First-principles data

- tetragonal Pt3PdIr4 [I4/mmm, No. 139]: DFT (LDA) density of states within about 0.2 eV of the Fermi level 1.387 states/eV per atom
- Cu3Au-type Pt3Ni: r2SCAN+SOC density of states within about 0.2 eV of the Fermi level 1.339 states/eV per atom, largest spin moment on one atom 0.970 μB, largest orbital moment on one atom, in size 0.078 μB
- rhombohedral CoNiO2 [R-3m, No. 166], (0001) plane strained biaxially by +2.4%: optB88-vdW density of states within about 0.2 eV of the Fermi level 0.400 states/eV per atom, mean Fermi velocity 2.367 10⁵ m/s, energy relative to the unstrained cell 10.02 meV/atom, mean in-plane stress, positive in tension 6.920 GPa
- trigonal Al2NiPt3Y2 [P3m1, No. 156]: TM density of states within about 0.2 eV of the Fermi level 0.572 states/eV per atom
- orthorhombic AgRh3 [Cmmm, No. 65]: DFT (r2SCAN) density of states within about 0.2 eV of the Fermi level 1.606 states/eV per atom, mean Fermi velocity 3.197 10⁵ m/s, Drude plasma energy (mean over directions) 6.556 eV, resistivity times mean free path, ρλ (mean over directions) 5.201 10⁻¹⁶ Ω m²
- rhombohedral NbScC2 [R-3m, No. 166], fixed TiNbC2 cell: DFT-PBEsol density of states within about 0.2 eV of the Fermi level 0.151 states/eV per atom, mean Fermi velocity 5.319 10⁵ m/s, Drude plasma energy (mean over directions) 3.424 eV, Drude plasma energy (in the basal plane) 3.361 eV, Drude plasma energy (along c) 3.546 eV, resistivity times mean free path, ρλ (mean over directions) 25.51 10⁻¹⁶ Ω m²
- tetragonal Zr2SiPTe2 [P-4m2, No. 115]: rVV10 density of states within about 0.2 eV of the Fermi level 0.255 states/eV per atom, shear modulus (Hill average) 31.89 GPa, Young's modulus (Hill average) 78.74 GPa, elastic constant C11 150.6 GPa, elastic constant C12 27.61 GPa, elastic constant C13 23.98 GPa
- cubic RhIrLa2 [Fm-3m, No. 225]: rMS-RPBEl density of states within about 0.2 eV of the Fermi level 0.517 states/eV per atom
- tetragonal cupric oxide (CuO) [P42/mmc, No. 131], uniaxially strained by -1.2% along [001]: hybrid DFT (HSE06) density of states within about 0.2 eV of the Fermi level 0.371 states/eV per atom, mean Fermi velocity 4.051 10⁵ m/s
- tetragonal PdZr2As3 [P-4m2, No. 115]: r2SCAN+SOC density of states within about 0.2 eV of the Fermi level 0.375 states/eV per atom
- MoVS4 [P2/m]: rVV10 density of states within about 0.2 eV of the Fermi level 0.611 states/eV per atom
- tetragonal AuHf5 [P4/mmm, No. 123]: PBEsol+SOC density of states within about 0.2 eV of the Fermi level 1.085 states/eV per atom
- hexagonal AlTa2B [P63/mmc, No. 194]: SCAN density of states within about 0.2 eV of the Fermi level 0.236 states/eV per atom
- Ag2AuIn [P4/mmm]: optPBE-vdW density of states within about 0.2 eV of the Fermi level 0.309 states/eV per atom, mean Fermi velocity 11.64 10⁵ m/s, shear modulus (Hill average) 17.43 GPa, Young's modulus (Hill average) 48.83 GPa, elastic constant C11 97.81 GPa, elastic constant C12 85.20 GPa
- orthorhombic AgNb5 [Cmmm, No. 65]: SG4 density of states within about 0.2 eV of the Fermi level 0.956 states/eV per atom
- Y4As3Sb [Cmmm]: DFT (LDA) density of states within about 0.2 eV of the Fermi level 0.127 states/eV per atom